- Ti (titanium) in No. 194, chromium hopping between interstitial positions: RPBE on r2SCAN geometries (remark: not checked against measurements; a lower path may be missing) dissolution energy of Cr at the rate-limiting saddle point (reference: bulk chromium) 2.16 eV
- TaN (tantalum mononitride) in No. 189, rhenium hopping between interstitial positions: optB86b-vdW on r2SCAN geometries (remark: not checked against measurements; may not be converged with the cell's size) dissolution energy of Re at the rate-limiting saddle point (reference: bulk rhenium) 11.40 eV
- TiB2 (titanium diboride) in No. 191, germanium hopping between interstitial positions: RPBE on r2SCAN geometries (remark: not checked against measurements; may not be converged with the cell's size) dissolution energy of Ge at the rate-limiting saddle point (reference: bulk germanium) 13.00 eV
- Hf (hafnium) in No. 194, silver hopping between interstitial positions: RPBE on r2SCAN geometries (remark: not checked against measurements) dissolution energy of Ag at the rate-limiting saddle point (reference: bulk silver) 3.58 eV